First-principles data

With PET-OMat-S (machine-learned potential), we obtain for Li5AuCu4 in Cmmm (remark: without LO-TO splitting) a highest zone-center phonon of 444 cm-1.
Calculations on NbSr2O4 in I4/mmm (lattice parameters set to Ba2NbO4 values) with MACE-MPA-0 (machine-learned potential) (remark: without LO-TO splitting) yield a highest zone-center phonon of 455 cm-1.
With PET-MAD-S 1.6 (machine-learned potential), we obtain for MoP2 in Cmc21 ((100) biaxial strain, ε = +1%) (remark: without LO-TO splitting) a highest zone-center phonon of 475 cm-1.
With GGA-PBEsol, we obtain for RhNb in P4/mmm (remark: without LO-TO splitting) a highest zone-center phonon of 221 cm-1.
Calculations on RbBaSb in P63/mmc with LDA (remark: without LO-TO splitting) yield a highest zone-center phonon of 145 cm-1.
Calculations on PbCdSTe in P3m1 with PET-OMAD-S (machine-learned potential) (remark: without LO-TO splitting) yield a highest zone-center phonon of 238 cm-1.
Calculations on MgPb2BaO in P4/mmm with MACE-MPA-0 (machine-learned potential) (remark: without LO-TO splitting) yield a highest zone-center phonon of 255 cm-1.
Calculations on Cs2MoF5 in P4/mmm (+1.5% biaxial strain in the (001) plane, other dimensions held) with HSE (remark: not the ground state; without LO-TO splitting) yield a highest zone-center phonon of 504 cm-1.
With r²SCAN, we obtain for K2HOCl in P21/m (-1% [001] uniaxial strain) (remark: without LO-TO splitting) a highest zone-center phonon of 3777 cm-1.
With PET-OMat-S (machine-learned potential), we obtain for Nb3Ta2HfN6 in P-6m2 (remark: without LO-TO splitting) a highest zone-center phonon of 652 cm-1.
With r²SCAN, we obtain for In2SiO in R-3m (remark: without LO-TO splitting) a highest zone-center phonon of 495 cm-1.
With HSE, we obtain for Co2CaSi2N in I4/mmm (remark: without LO-TO splitting) a highest zone-center phonon of 984 cm-1.
With HSE, we obtain for AuGaSe2 in P42/m (remark: without LO-TO splitting) a highest zone-center phonon of 289 cm-1.
Calculations on alpha-YC2 with HSE (remark: without LO-TO splitting) yield a highest zone-center phonon of 1720 cm-1.
With SevenNet-l3i5 (machine-learned potential), we obtain for Ga2BaB2O7 in R32 (remark: without LO-TO splitting) a highest zone-center phonon of 1190 cm-1.
With HSE, we obtain for Ag2Cu3Al3 in R32 (remark: without LO-TO splitting) a highest zone-center phonon of 331 cm-1.